DFT results

Compound	Space group	Case	Method	Density of electronic states g(E) within roughly 0.2 eV on either side of the Fermi level [states/eV per atom]	E_strain [meV/atom]	Shear stress component [GPa]
Ni4AgCuSn2	P4/mmm	+2.25% shear strain between [100] and [001]	PBE	0.596	1.711	1.788